According to r2SCAN+rVV10, the reaction Cl(g) → Cl(surface) on Ge(100) slab with Cl surface coverage of 4.7 atoms per square nanometre, built from the bare p(2×2) surface with buckled dimers (simulation cell with a 1.28 nm² cross-section parallel to the surface) (remark: this method missed its lab check on metals) has a cumulative average reaction energy up to this coverage, starting from zero of -3.56 eV.
According to r2SCAN+rVV10, Ti-doped t-HfO2 (P42/nmc, 6.25% Ti on cation sites) (lattice-matched to the polar phase's (111) plane under +3% biaxial strain, own minimum-energy orientation, cation disorder from a single Hf30Ti2O64 SQS) (remark: not checked against measurements; the tetragonal cell is distorted, and is tetragonal only on average) has a min(apc, bpc, cpc) of 5.057 Å, an intermediate pseudocubic lattice constant of 5.090 Å and a longest pseudocubic lattice constant of 5.234 Å.
At the DFT (PBEsol) level, Pt on Al's site next to a vacancy of Al in Al (space group Fm-3m) (in the lowest form on its migration path) (remark: this method missed its lab check) shows a relaxation volume of -11.7 Å^3.
At the harmonic transition-state theory on r2SCAN+rVV10//rev-vdW-DF2 level, the reaction PF* → F* + P* on Ru(0001) (remark: the same calculation in rev-vdW-DF2 missed its lab check on barriers) shows a log10(k1/s⁻¹), forward step, T = 200 °C of 3.0, a log10(k1/s⁻¹), forward step, T = 300 °C of 4.8, a log10(k1/s⁻¹), forward step, T = 400 °C of 6.0 and a base-10 logarithm of the per-site reverse rate constant in s⁻¹ at 300 °C and unit coverages of 4.2.
According to ωB97M-V//ωB97X-D3(BJ), gaseous AsH2(SH) (name: (sulfanyl)arsine) (remark: not checked against measurements) has a VIE of 9.68 eV, an IE_ad of 9.13 eV, an EA_ad of 0.29 eV and a vertical detachment energy (VDE) of the anion of 1.49 eV.
At the optB88-vdW//rev-vdW-DF2 level, the step in which adsorbed CH3OH and adsorbed F react to give adsorbed CH3O and adsorbed HF on Ir(211) (remark: the same calculation in rev-vdW-DF2 missed its lab check; the saddle is mainly another motion than the bond's breaking) shows an activation energy relative to the separately adsorbed reactants of 0.23 eV.
At the r2SCAN on r2SCAN+rVV10 geometries level, the reaction Si-O + HF → Si-F + H-O of one molecule with one Si-O bond in densified SiO2 glass (site selected as typical, Si–O distance 1.63 Å, first shell of 4 O for the attacked Si and 2 Si for the leaving O, Si–O–Si = 131°) (remark: the same calculation in r2SCAN+rVV10 missed its lab check on reaction energies; the glass is a bond-switching model) shows an energy of the product minus that of the free molecule plus the empty glass of 0.50 eV.
At the RPBE//r2SCAN+rVV10 level, the reaction MoO2Cl2 → MoO2Cl* + Cl* (dissociative adsorption) on bare hexagonal La2O3(0001) (1.20 nm² cell) (remark: not checked against measurements) shows a precursor-state adsorption energy before reaction (negative = bound) of -1.01 eV and an overall reaction energy, from the separated reactants to the product of -1.43 eV.
At the B3LYP-D4/C-PCM level, IM2 along the aqueous-phase pathway for Si–N bond breaking by the NH2O⁻ anion in the Si(NH2)2F-NHSiH3 cluster model of silicon nitride (3 further explicit waters, etchant at 1 mol/L, associative path; at this point: adduct) shows a r(Si–N_leaving) of 1.744 Å, a Si–O distance to the incoming group of 1.659 Å and an angle between the newly formed bond and the leaving-group bond of 118 deg.
At the transition-state theory with Eckart tunneling on CCSD(T)//ωB97X-D3(BJ) level, the gas-phase protolysis SiCl4 + N2H4 → SiCl3NHNH2 + HCl (remark: the same calculation in ωB97M-V missed its lab check on rates) shows a log10 of the bimolecular rate constant in cm³/(molecule·s) at 100 °C (high-pressure limit) of -22.9, a log10 of the bimolecular rate constant in cm³/(molecule·s) at 200 °C (high-pressure limit) of -21.0, a log10 of the bimolecular rate constant in cm³/(molecule·s) at 300 °C (high-pressure limit) of -19.8 and a log10 of the bimolecular rate constant in cm³/(molecule·s) at 400 °C (high-pressure limit) of -18.9.
At the r2SCAN+rVV10 level, atomic O adsorbed on hydroxylated monoclinic ZrO2(-111), with 2.3 terminal OH, 2.3 bridging OH and 2.3 H2O per nm² (coverage of 0.75 × 10¹⁴ cm⁻²) (remark: not checked against measurements) shows an Ead (negative values indicate attraction to the surface) of -2.60 eV and an adsorption energy relative to ½ O2 of 0.23 eV.
According to rev-vdW-DF2, the band of the C-H stretch of CH3 bonded to N (the 3rd highest in wavenumber of 3 such; one mode per cell) at the reacting site after the step Hf(NEtMe)4 → Hf(NEtMe)3* + NEtMe* on Si3N4(0001) (β phase, clean surface) (cell covering 1.5 square nanometres) (remark: the product may have lower forms) has a mean bond length ⟨r⟩ of the stretching bonds of 1.142 Å.
According to hybrid DFT (HSE06), Bi on N's site in free-standing monolayer h-BN (remark: depends on the cell's size; not checked against measurements) has a formation energy when neutral (from solid Bi and N2 gas) of 7.00 eV.
According to optB88-vdW//r2SCAN+rVV10, HfCl4 adsorbed on a full inhibitor layer of (dimethylamino)trimethylsilane (bound by SiMe3(NMe2) → SiC4H12N* + CH3*; 0.9 per nm²) on bare a-Al2O3 (cell footprint 1.11 nm²) (remark: not checked against measurements; includes a rearrangement of the surface; one patch of a glass that a learned potential made) has a molecular adsorption energy (negative if bound) of -2.36 eV.
At the DFT (r2SCAN) level, an O atom (bonded to 4 In at 2.11 to 2.32 Å) in amorphous In-Zn oxide (In:Zn = 1:2) (defect-free, quenched sample 1) (remark: such values missed their lab check; a learned potential made the glass) shows a NQCC C_Q for ¹⁷O of -2.03 MHz and an EFG asymmetry parameter η of 0.52.
According to DFT (r2SCAN), N on C's site next to interstitial H in 4H-SiC (space group P63mc) (4H polytype, charge 0, Cs symmetry, local vibrational mode: the 2nd highest of 4) has a kinetic energy distribution (KED) fraction for the H atom in the defect of 0.95, a kinetic energy distribution (KED) fraction for the N atom in the defect of 0.03 and an angle between the c axis and the displacement of the defect H atom of 63 deg.
According to rev-vdW-DF2, the PH3/C54-TiSi2(001) adsorption system with a bare substrate (molecular adsorbate, areal density 0.64 nm⁻²) (remark: the thin slab distorts; the surface is metastable, as it has a lower form; at best metastable, as a reacted form is lower in r2SCAN+rVV10) has a length of the shortest adsorbate-to-surface P-Ti bond of 2.57 Å.
According to DFT (r2SCAN), a self-supporting film (orientation (111), thickness 0.62 nm) of Cu (space group Fm-3m) (number of atomic layers: 3, T: 300 K, transport axis: [10-1]) (remark: not checked against measurements) has a ballistic conductance per unit width of 10.4 G₀/nm, a ballistic conductance per unit cross-sectional area of 1.30 ×10¹⁵ S/m², an area-normalized ballistic conductance relative to bulk of 1.11 and a bulk-normalized conductivity (CRTA, same τ as bulk) of 1.04.
At the r2SCAN with semicore states level, an O atom (bonded to 1 In, 1 Ga and 1 Zn at 1.82 to 2.05 Å) (the higher in coupling of 2 such) in a-InGaZnO4 at a low density of 5.24 g/cm³ (quenched structure 5, no defects) (remark: such values missed their lab check; a learned potential made the glass) shows a NQCC C_Q for ¹⁷O of 5.49 MHz.
At the hybrid DFT (HSE06) level, interstitial B in monoclinic HfO2 (space group P21/c) (net spin 1 μB at charge -2 and 0 μB at charge -3, in a metastable form at charge -3) (remark: one charge is never the lowest (negative U); such values missed their lab check) shows a relaxation energy in charge state -2, from the equilibrium geometry of charge state -3 of 1.04 eV, a Huang–Rhys factor on the q = -2 potential energy surface, starting from the q = -3 structure of 31, an effective vibrational quantum ħΩ at charge -2 along the generalized coordinate Q between charge states -2 and -3 of 27 meV, a relaxation energy in charge state -3, from the equilibrium geometry of charge state -2 of 1.00 eV, a Huang–Rhys factor on the q = -3 potential energy surface, starting from the q = -2 structure of 30 and an effective vibrational quantum ħΩ at charge -3 along the generalized coordinate Q between charge states -2 and -3 of 27 meV.
According to PBE0-D3(BJ) on r2SCAN+rVV10 geometries, the reaction Hf-O + H2 → Hf-H + H-O of one molecule with one Hf-O bond in amorphous-phase HfSiO4 (one representative scissile bond (2.07 Å), attacked Hf centre bound to 6 O, leaving-group O bound to 1 Si and 2 Hf at 100° and 141° to the scissile bond) (remark: a learned potential made the glass) has a calculated Γ-point band gap of the cell before the molecule is introduced of 6.57 eV and a calculated Eg(Γ) of the cell in the reactant complex of 6.59 eV.
At the transition-state theory with Eckart tunneling on PBE0-D3(BJ)//ωB97X-D3(BJ) level, the reaction of Pt(CH3)2(CO)2 with HCl to form Pt(CH3)Cl(CO)2 and CH4 in the gas phase (remark: the same calculation in ωB97M-V missed its lab check on rates) shows a log10 of the bimolecular rate constant in cm³/(molecule·s) at 100 °C (high-pressure limit) of -24.0, a log10 of the bimolecular rate constant in cm³/(molecule·s) at 200 °C (high-pressure limit) of -21.7, a log10 of the bimolecular rate constant in cm³/(molecule·s) at 300 °C (high-pressure limit) of -20.2 and a log10 of the bimolecular rate constant in cm³/(molecule·s) at 400 °C (high-pressure limit) of -19.1.
At the DFT (r2SCAN) level, the (774)[1-10] symmetric tilt CSL boundary (Σ = 57) in BCC Ta shows a r_max of interstitial sites (site centre to nearest nucleus) of 2.12 Å.
According to DFT (r2SCAN), wurtzite AlN with Y on 16.7% of the cation sites, with the dopants filling whole columns along c (stress-free, Al40Y8N48 cell, single domain) (remark: the same calculation in r2SCAN+rVV10 missed its lab check) has a piezo coefficient d33 of 7.2 pm/V, a piezo coefficient d31 of -3.1 pm/V, a piezo coefficient d15 of -3.7 pm/V and a d33,f with in-plane substrate clamping, along c of 5.11 pm/V.
At the PBE0-D3(BJ)//ωB97X-D3(BJ) level, Br atom elimination from MoBr3 upon gas-phase electron capture to leave the MoBr2⁻ anion (remark: not checked against measurements) shows a minimum energy thermochemically required for the reaction at 0 K of 0.74 eV.
At the scalar-relativistic MP2 level, an isolated pair of neutral Ca and Ta atoms (lowest electronic state found, relative to the separate atoms) (remark: not checked against measurements) shows an interatomic potential energy U(r) at r = 0.9 Å of 221.3 eV.
According to HSE06 on r2SCAN+rVV10 geometries, polar orthorhombic HfO2 whose cation sites are 12.5% Gd and 6.25% Ti, with 3.12% of the O sites vacant to compensate (0 GPa, one Hf26Gd4Ti2O62 quasirandom supercell, spatially uniform +P to −P switching, cross-plane oxygen motion through Pbcm) (remark: not checked against measurements; the polar phase is strongly distorted) has a polarization switching barrier of 164.6 meV per formula unit.
At the transition-state theory on RPBE//r2SCAN+rVV10 level, the reaction F* + H* → HF(g) (recombinative desorption) at two bonded surface atoms (Ge-F and Ge-H) on H-terminated Si(110) except at the reaction site (cell cross-section 1.25 nm² parallel to the surface) (remark: r2SCAN+rVV10 missed its lab check on barriers) shows a log10 k (k in s⁻¹) at 400 °C of -1.2, a log10 k (k in s⁻¹) at 600 °C of 2.1, a log10 k (k in s⁻¹) at 800 °C of 4.2 and a log10 k (k in s⁻¹) at 1000 °C of 5.7.
According to rev-vdW-DF2, the decomposition of surface-bound NH3 to surface-bound NH2 and H on Rh(111) with 6.0 coadsorbed NH per nm² (1.01 nm² of surface per periodic cell) (remark: not checked against measurements) has a reaction energy with each species adsorbed separately of 0.25 eV.
At the ωB97M-V without VV10//ωB97X-D3(BJ) level, gaseous CuCp(SMe2) (name: (cyclopentadienyl)(dimethyl sulfide)copper) (remark: not checked against measurements) shows a mean static electronic polarisability of 18.7 Å^3.
At the r2SCAN+rVV10 level, a 6-atom Ni cluster on monolayer 1T-HfS2 (lowest form found, unreacted with the surface) (remark: this method missed its lab check; a larger cell may hold a lower, longer shape; rests on an intact structure that is metastable against reacting with the surface; the flat form isn't level) shows a per-atom dissociation energy of the supported cluster into isolated adatoms of -0.42 eV, a detachment energy of one atom to an isolated adatom of -0.67 eV, an energy per atom relative to the bulk metal of 1.05 eV, a mean adsorption energy per atom relative to free atoms (positive = exothermic) of 3.80 eV, an energy to split into supported clusters of 4 and 2 atoms of -0.28 eV and an energy to split into supported clusters of 3 and 3 atoms of -0.59 eV.
According to LAK on r2SCAN geometries, an O atom (bonded to 1 Ga and 2 Zn at 1.83 to 1.92 Å) in a-In–Ga–Zn–O with cation ratio In:Ga:Zn = 1:3:6 (quenched structure 4, no defects) (remark: such values missed their lab check; a learned potential made the glass) has a NQCC C_Q for ¹⁷O of -4.15 MHz.